compound; space group; case; theory; remark; result
CaMgScIn; F-43m; Y substituting for Sc, 1 in 8; r2SCAN+rVV10; -; density of electronic states g(E) within roughly 0.4 eV on either side of the Fermi level 0.596 states/eV per atom
Ce2CoIr3B4C2; C222; -; SG4; -; "density of electronic states g(E) within roughly 0.4 eV on either side of the Fermi level 1.036 states/eV per atom; E_mix (ref. CeIr2B2C and CeCo2B2C, both I4/mmm) 0.609 meV atom⁻¹"
Ga4Al4N7As; Cm; B substitutional on Al (BAl) (site 1 of 4), 1-in-8 replacement; vdW-DF2; -; density of electronic states g(E) within roughly 0.4 eV on either side of the Fermi level 0.039 states/eV per atom
Nb2Pt9Au; P4/mmm; neutral Au-on-Nb antisite defect (AuNb), 24-atom simulation cell; MVS; -; density of electronic states g(E) within roughly 0.4 eV on either side of the Fermi level 0.697 states/eV per atom
Fe7Co; I4/mmm; Pt substituting for Fe (site 1 of 3), 1 in 28; DFT (PBEsol); -; "density of electronic states g(E) within roughly 0.4 eV on either side of the Fermi level 0.861 states/eV per atom; near-E_F spin polarization 12.38 %; total magnetic moment per cell 71.47 μ_B; maximum local spin moment 2.567 μ_B"
LaRhAgGa2; Cmme; Li substitutional on Ag (LiAg), 1-in-6 replacement; AM05; -; density of electronic states g(E) within roughly 0.4 eV on either side of the Fermi level 0.553 states/eV per atom
AgBiTe2; R-3m; -; DFT-LDA; -; density of electronic states g(E) within roughly 0.4 eV on either side of the Fermi level 0.245 states/eV per atom
Cu6BiO8; Fm-3m; -; DFT-LDA; -; density of electronic states g(E) within roughly 0.4 eV on either side of the Fermi level 0.556 states/eV per atom
V4Mo3; R-3m; Ti substituting for V (site 1 of 2), 1 in 16; hybrid DFT (HSE06); -; density of electronic states g(E) within roughly 0.4 eV on either side of the Fermi level 0.729 states/eV per atom
Y2Pt4NiAl3; P-4m2; neutral Pt vacancy (site 3 of 3), 30-atom cell; HSEsol; -; density of electronic states g(E) within roughly 0.4 eV on either side of the Fermi level 0.384 states/eV per atom
Fe2AlGe; Fm-3m; Sb substitutional on Ge (SbGe), 1-in-8 replacement; DFT (r2SCAN); -; "density of electronic states g(E) within roughly 0.4 eV on either side of the Fermi level 0.749 states/eV per atom; near-E_F spin polarization -12.15 %; maximum local spin moment 0.145 μ_B"
Pt5Pd2Zn; Pbam; Mn substitutional on Pt (MnPt) (site 3 of 3), 10% Mn doping; r2SCAN+rVV10; -; "density of electronic states g(E) within roughly 0.4 eV on either side of the Fermi level 0.877 states/eV per atom; near-E_F spin polarization 0.08 %; total magnetic moment per cell 5.383 μ_B; maximum local spin moment 4.160 μ_B"
HfNi11P; C2/m; neutral missing Ni atom (VNi) (next to 8 Ni and 2 P), 26-atom simulation cell; DFT (PBEsol); -; density of electronic states g(E) within roughly 0.4 eV on either side of the Fermi level 1.377 states/eV per atom
Y4SbBi3; P2/c; Te substitutional on Bi (TeBi) (site 3 of 3), 16.7% Te doping; DFT-LDA; -; density of electronic states g(E) within roughly 0.4 eV on either side of the Fermi level 0.226 states/eV per atom
Zr3Ga5; Cmcm; Na substitutional on Zr (NaZr) (9-fold site), 1-in-12 replacement; hybrid DFT (HSE06); -; density of electronic states g(E) within roughly 0.4 eV on either side of the Fermi level 0.324 states/eV per atom
La2InGe2; P4/mbm; Zr substitutional on La (ZrLa), 6.25% Zr doping; DFT (PBEsol); -; density of electronic states g(E) within roughly 0.4 eV on either side of the Fermi level 0.473 states/eV per atom
Hf3Ru4Ge; Pmmm; As substituting for Ge, 1 in 4; DFT (PBEsol); -; density of electronic states g(E) within roughly 0.4 eV on either side of the Fermi level 0.320 states/eV per atom
Sn4S4Se3Te; Pm; neutral missing S atom (VS) (site 4 of 4), 24-atom simulation cell; DFT (r2SCAN); -; density of electronic states g(E) within roughly 0.4 eV on either side of the Fermi level 0.089 states/eV per atom
Ba6AgN; R-3; neutral interstitial H atom (H_i), 32-atom simulation cell; DFT (PBEsol); -; density of electronic states g(E) within roughly 0.4 eV on either side of the Fermi level 1.100 states/eV per atom
ScPd; Pm-3m; Ag substituting for Pd, 3.12% Ag; DFT (r2SCAN); -; density of electronic states g(E) within roughly 0.4 eV on either side of the Fermi level 0.652 states/eV per atom
Hf4SnC2Bi; P-6m2; -; MS-B86bl; doubtful; density of electronic states g(E) within roughly 0.4 eV on either side of the Fermi level 0.379 states/eV per atom
Ca3Zn; Cmcm; Hf substitutional on Ca (HfCa) (6-fold site), 1-in-18 replacement; DFT (r2SCAN); -; density of electronic states g(E) within roughly 0.4 eV on either side of the Fermi level 0.967 states/eV per atom
HfTi3Ge2Si6; C2; Sb substitutional on Ge (SbGe) (10-fold site), 1-in-6 replacement; DFT (r2SCAN); -; density of electronic states g(E) within roughly 0.4 eV on either side of the Fermi level 0.314 states/eV per atom
Y2Rh4AlGe3; P-4m2; Au substitutional on Rh (AuRh) (site 1 of 3), 12.5% Au doping; DFT (r2SCAN); -; density of electronic states g(E) within roughly 0.4 eV on either side of the Fermi level 0.558 states/eV per atom
Hf5Pt3; I4/mcm; neutral missing Pt atom (VPt) (8-fold site), 32-atom simulation cell; DFT (r2SCAN); -; density of electronic states g(E) within roughly 0.4 eV on either side of the Fermi level 0.966 states/eV per atom
MnFe3Co3Pt; P4mm; -; DFT (r2SCAN); not the ground state; "density of electronic states g(E) within roughly 0.4 eV on either side of the Fermi level 0.783 states/eV per atom; near-E_F spin polarization -59.48 %; maximum local spin moment 3.497 μ_B"
Nb3Mo13; Pm-3m; Re substitutional on Mo (ReMo) (site 3 of 4), 1-in-26 replacement; r2SCAN+SOC; -; density of electronic states g(E) within roughly 0.4 eV on either side of the Fermi level 0.470 states/eV per atom
W2RuCuAl4; Pmm2; neutral Cu-on-W antisite defect (CuW) (14-fold site), 32-atom simulation cell; DFT-LDA; -; density of electronic states g(E) within roughly 0.4 eV on either side of the Fermi level 0.471 states/eV per atom
Hf8CN7; P2/m; neutral missing N atom (VN) (site 3 of 5), 32-atom simulation cell; OFR2; -; density of electronic states g(E) within roughly 0.4 eV on either side of the Fermi level 0.260 states/eV per atom
BaPt4B4; I4/m; C substitutional on B (CB), 1-in-12 replacement; rev-vdW-DF2; -; density of electronic states g(E) within roughly 0.4 eV on either side of the Fermi level 0.247 states/eV per atom
ScPd2Ni; P4/mmm; neutral Pd-on-Sc antisite defect (PdSc), 32-atom simulation cell; DFT (r2SCAN); -; "density of electronic states g(E) within roughly 0.4 eV on either side of the Fermi level 0.731 states/eV per atom; near-E_F spin polarization -44.73 %; maximum local spin moment 0.541 μ_B"
BaIrAl4; Pmma; -; DFT-LDA; -; density of electronic states g(E) within roughly 0.4 eV on either side of the Fermi level 0.354 states/eV per atom